{"compound": "orthorhombic In2S (diindium sulfide)", "space_group": "Cmcm", "method": "vdW-DF-C09", "cell volume per atom [Å^3/atom]": 25}
{"compound": "Zn3PdAg", "space_group": "C2/c", "method": "hybrid DFT (HSE06)", "cell volume per atom [Å^3/atom]": 15}